DFT results

When Zr4MnNi (I422) is calculated with r²SCAN, the density of states at the Fermi level is 1.20 per eV per atom. When Pr4SmN5 (I4) is calculated with r²SCAN, the ab-plane effective electron mass is 0.079 mₑ and the electron effective mass along c is 1.4 mₑ.